crystal, case, theory, remark, "energy change from the separated reactants to the separated products, at the energetically preferred site found [eV]"
"hydroxylated m-ZrO2(-111), OH_br density = 4.5 nm⁻² (br = bridging)", "reaction OH* + CF3COOH → O2CCF3* + H2O (surface group's replacement), 1.33 nm² supercell", rev-vdW-DF2//r2SCAN+rVV10, not checked against measurements, -1.18